Calculated properties

Compound	System	Theory	Remark	Result
hydroxylated α-phase Al2O3(0001) at 15.3 bridging OH per nm²	reaction O-H* + Al2Cl6 → O-Al2Cl5* + HCl (first ligand exchange), 1.37 nm² surface cell	HSE06-D3(BJ)//r2SCAN+rVV10	r2SCAN+rVV10 missed its lab check on barriers; a barrierless path may exist; a higher saddle may lie on the way	activation energy Ea measured from the adsorbed state 1.21 eV; transition state energy ETS referenced to the non-interacting reactants -2.38 eV
clean Ge(111)-2×2 adatom surface	reaction SiCl4(g) → SiCl3* + Cl* (dissociative adsorption; SiCl3 goes to the Ge rest atom and Cl to the Ge adatom) at an adatom and the nearest rest atom (bare Ge and bare Ge), surface cell area 1.66 nm²	r2SCAN+rVV10	this method missed its lab check on barriers	Ea from the adsorbed state 0.59 eV; relative energy of the transition state (zero = separated reactants) 0.11 eV; energy barrier of the reverse step 1.38 eV; effective energy barrier (largest climb from any state to any later state on the path) 0.59 eV